Calculated properties

[r2SCAN+rVV10] α-In2Se3-type Ga2Se3 monolayer, at -2% biaxial strain, in a form with both metals fourfold, on the polar form's lattice (remark: not checked against measurements): energy difference ΔE with respect to the polar phase = 70.15 meV per 5-atom cell
[DFT (LDA)] monolayer Al2Se2Te in the α-In2Se3 structure with atomic sequence Se–Al–Te–Al–Se from bottom to top, in a form with sixfold metals and the middle anion off-centre, on its own relaxed lattice (remark: not checked against measurements; the gap closes away from the polar form, so it's sensitive to the k-mesh): energy difference ΔE with respect to the polar phase = -123.21 meV per 5-atom cell
[HSE06 on r2SCAN+rVV10 geometries] α-In2Se3-type Al2Te3 monolayer, octahedral-metal form with centred middle anion (AbCaB), at the polar phase's lattice (remark: not checked against measurements): energy difference ΔE with respect to the polar phase = 383.88 meV per 5-atom cell
[DFT-PBEsol] AlGaSe3 monolayer, α-In2Se3 structure, selenium-aluminum-selenium-gallium-selenium from the bottom, the polar form is the one with its fourfold metal below, in a form with sixfold metals and the middle anion off-centre, on its own relaxed lattice (remark: not checked against measurements): energy difference ΔE with respect to the polar phase = -130.89 meV per 5-atom cell
[DFT-PBEsol] α-In2Se3-type monolayer of GaInSe2Te with Se-Ga-Te-In-Se stacking from the bottom, reversed polarity (4-fold metal at top), cell clamped to the polar one (4-fold metal at bottom) (remark: not checked against measurements; the gap closes away from the polar form, so it's sensitive to the k-mesh): energy difference ΔE with respect to the polar phase = 208.80 meV per 5-atom cell
[DFT (LDA)] α-In2Se3-type In2S3 monolayer, in a form with sixfold metals and the middle anion off-centre, on its own relaxed lattice (remark: not checked against measurements): energy difference ΔE with respect to the polar phase = -74.68 meV per 5-atom cell
[DFT (r2SCAN)] monolayer Al2SSe2 in the α-In2Se3 structure with atomic sequence Se–Al–S–Al–Se from bottom to top, in a form with both metals fourfold, on the polar form's lattice (remark: not checked against measurements): energy difference ΔE with respect to the polar phase = 204.20 meV per 5-atom cell
[DFT-PBEsol] an α-In2Se3-type monolayer of Ga2SeTe2 (Se-Ga-Te-Ga-Te from the bottom), the polar form is the one with its fourfold metal below, in a form with both metals fourfold, on its own relaxed lattice (remark: not checked against measurements; rough, as the gap is nearly or fully closed; the gap closes away from the polar form, so it's sensitive to the k-mesh): energy difference ΔE with respect to the polar phase = -27.93 meV per 5-atom cell
[DFT-PBEsol] α-In2Se3-type In2Se2Te monolayer ordered Se-In-Se-In-Te upward, E(reversed) − E(polar, fourfold metal below), reversed form on its own relaxed lattice (remark: not checked against measurements; rough, as the gap is nearly or fully closed; the gap closes away from the polar form, so it's sensitive to the k-mesh): energy difference ΔE with respect to the polar phase = 2.83 meV per 5-atom cell
[DFT (LDA)] α-In2Se3-type In2Te3 monolayer, in a form that is polar, but stacked as AbBaC, on the polar form's lattice (remark: not checked against measurements; the gap closes away from the polar form, so it's sensitive to the k-mesh): energy difference ΔE with respect to the polar phase = 16.84 meV per 5-atom cell
[r2SCAN+rVV10] α-In2Se3-type Al2Se3 monolayer, in a form that is polar, but stacked as AbBaC, on its own relaxed lattice (remark: not checked against measurements): energy difference ΔE with respect to the polar phase = 0.20 meV per 5-atom cell
[r2SCAN+rVV10] an α-In2Se3-type monolayer of GaInS2Se (S-Ga-Se-In-S from the bottom), the polar form is the one with its fourfold metal below, in a form with sixfold metals and the middle anion centred (AbCaB), on the polar form's lattice (remark: not checked against measurements): energy difference ΔE with respect to the polar phase = 373.65 meV per 5-atom cell
[r2SCAN+rVV10] monolayer In2SSe2 in the α-In2Se3 structure with atomic sequence S–In–Se–In–Se from bottom to top, reversed polarity (4-fold metal at top), cell clamped to the polar one (4-fold metal at bottom) (remark: not checked against measurements): energy difference ΔE with respect to the polar phase = 6.80 meV per 5-atom cell, change in electrostatic potential from the vacuum below to the vacuum above = 1.571 V
[r2SCAN+rVV10] α-In2Se3-type Al2S2Se monolayer ordered S-Al-S-Al-Se upward, also polar but AbBaC-stacked, relaxed at its own lattice parameter, the polar form meaning the one with its fourfold metal underneath (remark: not checked against measurements): energy difference ΔE with respect to the polar phase = 4.46 meV per 5-atom cell
[DFT (LDA)] an α-In2Se3-type monolayer of AlGaS2Se (S-Al-Se-Ga-S from the bottom), the polar form is the one with its fourfold metal below, in the reversed form with its fourfold metal above, on the polar form's lattice (remark: not checked against measurements): energy difference ΔE with respect to the polar phase = -404.10 meV per 5-atom cell, change in electrostatic potential from the vacuum below to the vacuum above = 1.729 V
[DFT-PBEsol] monolayer In2S2Se in the α-In2Se3 structure with atomic sequence S–In–Se–In–S from bottom to top, in a form with sixfold metals and the middle anion centred (AbCaB), on its own relaxed lattice (remark: not checked against measurements): energy difference ΔE with respect to the polar phase = -85.31 meV per 5-atom cell
[DFT (r2SCAN)] α-In2Se3-type monolayer of AlInS2Se with S-Al-Se-In-S stacking from the bottom, relative to the polar form with its fourfold metal at the bottom, AbCaB form (both metals sixfold, middle anion centred), on the polar lattice (remark: not checked against measurements): energy difference ΔE with respect to the polar phase = 211.34 meV per 5-atom cell
[HSE06 on r2SCAN+rVV10 geometries] an α-In2Se3-type monolayer of AlGaSSe2 (Se-Al-S-Ga-Se from the bottom), the polar form is the one with its fourfold metal below, in a form with sixfold metals and the middle anion centred (AbCaB), on the polar form's lattice (remark: not checked against measurements; the polar form has no barrier to reversal): energy difference ΔE with respect to the polar phase = 419.97 meV per 5-atom cell